Si(100)-(2×1) surface with every surface dimer terminated by one Cl per atom, etch step (*Ge)2(*GeCl)SiCl + HCl(g) → (*Ge)2SiCl2 + *GeHCl (HCl breaking the Si-Ge dimer bond; Ge in place of three of the site's Si neighbours), in-plane supercell area: 1.18 nm2
functional: ωB97M-V//r²SCAN+rVV10
remark: r2SCAN+rVV10 missed its lab check on barriers
energy barrier from the adsorbed state: 1.96 eV
transition state energy with respect to the separated reactants: 1.79 eV
Eb,rev: 1.78 eV

OH-terminated α-cristobalite SiO2(101), 4.9 single SiOH/nm², reaction O-Hf(C5H5)2Cl* + H2O → O-Hf(C5H5)2(OH)* + HCl (co-reactant's ligand exchange; following O-H* + HfCp2Cl2 → O-Hf(C5H5)2Cl* + HCl; the grafted Hf is bonded to one O of the surface), 1.63 nm² simulation cell
functional: r²SCAN+rVV10
remark: this method missed its lab check on barriers; a higher saddle may lie on the way
energy barrier measured from the adsorbed state: 1.12 eV
ETS relative to separated reactants: 0.41 eV
reverse activation energy from an intermediate: 0.49 eV
Ea,overall incl. desorption (largest energy increase from any state to a later one): 1.23 eV